Computed values

rhombohedral CaLaAsSe (11$\bar{2}$0) surface [R3m], 12.8 Å thick / HISS / computed E$_{gap}$: 1.45 eV
Nb5IrRh4 [P4/mmm] / r2SCAN+D3(BJ)-ATM / computed E$_{gap}$: 0.00 eV
monoclinic Y$_{5}$Ir$_{2}$ (0 0 1) surface [C2/c], 7.1 Å thick / HSE06 / computed E$_{gap}$: 0.00 eV
trigonal SnAu$_{2}$InBi [P3m1] / AM05 / computed E$_{gap}$: 0.00 eV